Computed values

[PET-OMat-S (machine-learned potential)] willemite-II Si₃N₄, neutral Si vacancy, 28-atom cell, N-rich: defect formation energy = 7.61 eV
[DFT-PBEsol] Hg2As3I [C2/c] (remark: doubtful): hole mass (harmonic mean over directions) = 0.705 m_e
[DFT-PBE] MgZn₅O₆ [Cm, No. 8], neutral interstitial H atom, 24-atom cell: largest shift of a host atom = 0.762 Å
[DFT (LDA)] rock-salt PbS(001) surface [Fm3̄m, No. 225], 5.9 Å film: surface energy = 0.25 J/m2
[DFT-PBEsol] GaN, neutral N vacancy, 36-atom cell: mean outward shift of the defect site's first shell of neighbours = -0.055 Å, largest shift of a host atom = 0.058 Å
[DFT-PBEsol] Ga₃AsSb₂(100) surface [I4̄m2, No. 119], 4.2 Å film: surface energy = 0.49 J/m2
[PBE+D3(BJ)] InGaSe₂ [P6₃mc, No. 186], nanosheet, 2 layers (remark: doubtful): ionization energy = 5.38 eV
[DFT (LDA)] HfPtSe₃Te [Pm, No. 6], nanosheet, 1 layer: theoretical band gap = 0.00 eV